Computed values

diamond-cubic Ge (space group Fd-3m), P on Ge's site next to Sb on Ge's site, at the measured lattice, charge 0, atom: P with 3 Ge at 2.34 to 2.35 Å, part of the defect / HSE06 ΔSCF on r2SCAN geometries (remark: such values missed their lab check, which had only other elements; one k-point can split like atoms by about 0.3 eV) / P 2p core-level shift with respect to P_Ge in the +1 charge state -1.45 eV